Simulation summary

Task: estimate the HSE06@PBE result for Ga4NPAs2 [I-4] (+2% biaxial strain in the (001) plane).
Answer: calculated lowest direct bandgap 0.954 eV

Q: What does DFT (PBE) give for GaScYN3 [P3m1] (on the lattice of YScInN3)?
A: The calculated energy gap is 0.95 eV.

Q: What does PBE+D3(BJ) give for Sb2Se3 [Pnma] (+2.25% biaxial strain in the (100) plane)?
A: The hole effective mass (harmonic mean over directions) is 0.477 m₀, the total energy per atom referenced to zero strain is 6.332 meV/atom and the average in-plane normal stress (+ tensile, − compressive) is 1.668 GPa.

Q: What does SevenNet-0+D3(BJ) (machine-learned potential) give for Al3As2Sb [P3m1]?
A: The lowest q = 0 optical phonon frequency ν_opt (minus sign if imaginary) is 27.09 1/cm.

Task: estimate the rev-vdW-DF2 result for PbSi3C2Ge2 [P3m1].
Answer: atomic volume 16.5 Å³ per atom

Task: estimate the DFT (PBEsol) result for Ni2CoIrSi4 [Pm].
Answer: length of lattice vector a 5.247 angstrom, unit cell dimension b 3.244 angstrom, lattice parameter c 5.813 angstrom, ρ_calc 8.071 g/cm^3, average distance from each atom to its closest neighbor 2.292 angstrom and angle between the a and c axes of the conventional cell 90.20 deg

Task: estimate the HSE06@PBE result for AlGa2As3 [Imm2].
Answer: calculated energy gap 1.66 eV

Q: What does PET-MAD-S 1.6 (machine-learned potential) give for Al8P2As3Sb3 [P3m1] (+2.4% uniaxial strain along [0001])?
A: The atomic volume is 25.0 Å³ per atom.

Task: estimate the Stillinger-Weber (force field) result for CdHgSTe [R3m] (+1.5% biaxial strain in the (10-10) plane, other dimensions held).
Answer: total energy per atom referenced to zero strain 4.656 meV/atom and average in-plane normal stress (+ tensile, − compressive) 1.672 GPa

Q: What does PET-OMat-S (machine-learned potential) give for FeMg3B8 [Cmmm]?
A: The bulk modulus B_0 is 162 GPa.

Task: estimate the PBE+D3(BJ) result for AlB3As4 [Imm2] (remark: doubtful: it relaxed to a cell whose proportions differ from the given one's by over 8%).
Answer: electron band mass 0.15 m₀

Task: estimate the DFT (PBE) result for NbV2TiO8 [Pm] (+6.75% shear strain between [010] and [100]).
Answer: average distance from each atom to its closest neighbor 1.861 angstrom

Task: estimate the DFT (PBE) result for Ni5FeO6 [C2/m] (remark: not the ground state).
Answer: maximum local spin moment 3.591 μB

Q: What does PBE+D3(BJ) give for ScVSe2Te2 [P-6m2]?
A: The atomic volume is 23.6 Å³ per atom.

Task: estimate the SevenNet-0+D3(BJ) (machine-learned potential) result for ZnMgCl4 [P2/m].
Answer: ΔH_f -1.65 eV atom⁻¹

Task: estimate the DFT (PBEsol) result for Co3Ru3Nb2 [P-4m2] (+1% uniaxial strain along [100], other dimensions held).
Answer: average distance from each atom to its closest neighbor 2.615 angstrom, shortest Nb–neighbor distance in the first coordination shell 2.599 angstrom and maximum distance from Nb to its first-shell neighbors 2.680 angstrom